Calculated properties

When YInSe3 (P21/m) is calculated with r2SCAN+rVV10, the electron effective mass mn* (density of states) is 0.90 m0, the conduction band effective density of states Nc at 300 K is 2.2e+19 cm⁻³, the energy separation to the next conduction band is 0.14 eV, the hole effective mass is 0.56 m0, the density of states effective mass of holes is 2.9 m0 and the effective density of states in the valence band at 300 K is 1.2e+20 cm⁻³. When potassium thallium manganese chloride (K2Tl2MnCl6) (C2/m) is calculated with r2SCAN+U+rVV10, the electron effective mass mn* (density of states) is 1.8 m0, the conduction band effective density of states Nc at 300 K is 6.2e+19 cm⁻³, the CB1–CB2 separation within the CBM spin channel is 0.08 eV, the hole effective mass is 4.0 m0, the density of states effective mass of holes is 4.2 m0 and the effective density of states in the valence band at 300 K is 2.2e+20 cm⁻³. When potassium bismuth tantalum oxide (K3BiTa2O9) (P-3m1) is calculated with r²SCAN, the electron effective mass mn* (density of states) is 0.75 m0, the conduction band effective density of states Nc at 300 K is 1.6e+19 cm⁻³, the energy separation to the next conduction band is 2.42 eV, the hole effective mass is 2.0 m0, the density of states effective mass of holes is 7.7 m0 and the effective density of states in the valence band at 300 K is 5.4e+20 cm⁻³. When potassium zinc arsenide (K2Zn5As4) (Cmcm) is calculated with r²SCAN, the electron effective mass mn* (density of states) is 0.26 m0, the conduction band effective density of states Nc at 300 K is 3.2e+18 cm⁻³, the energy separation to the next conduction band is 0.47 eV, the hole effective mass is 0.44 m0, the density of states effective mass of holes is 1.2 m0 and the effective density of states in the valence band at 300 K is 3.2e+19 cm⁻³. We ran r2SCAN+rVV10 on Ba4SiP4 (P42/nmc) and found that its electron effective mass mn* (density of states) is 0.82 m0, its conduction band effective density of states Nc at 300 K is 1.9e+19 cm⁻³, its energy separation to the next conduction band is 0.48 eV, its hole effective mass is 0.97 m0, its density of states effective mass of holes is 1.5 m0 and its effective density of states in the valence band at 300 K is 4.8e+19 cm⁻³. When calcium neptunium nitride (Ca5NpN5) (C2/m) is calculated with r²SCAN, the electron effective mass mn* (density of states) is 6.6 m0, the conduction band effective density of states Nc at 300 K is 4.3e+20 cm⁻³, the CB1–CB2 separation within the CBM spin channel is 0.02 eV, the hole effective mass is 7.6 m0, the density of states effective mass of holes is 11 m0 and the effective density of states in the valence band at 300 K is 9.4e+20 cm⁻³. When nickel palladium oxide (NiPdO3) (R-3) is calculated with r2SCAN+U, the electron effective mass mn* (density of states) is 8.8 m0, the conduction band effective density of states Nc at 300 K is 6.5e+20 cm⁻³, the CB1–CB2 separation within the CBM spin channel is 0.22 eV, the hole effective mass is 3.7 m0, the density of states effective mass of holes is 11 m0 and the effective density of states in the valence band at 300 K is 8.9e+20 cm⁻³. We ran r2SCAN+rVV10 on C6H9NO6 (Cc) and found that its electron effective mass mn* (density of states) is 4.6 m0, its conduction band effective density of states Nc at 300 K is 2.5e+20 cm⁻³, its energy separation to the next conduction band is 0.32 eV, its hole effective mass is 25 m0, its density of states effective mass of holes is 16 m0 and its effective density of states in the valence band at 300 K is 1.6e+21 cm⁻³.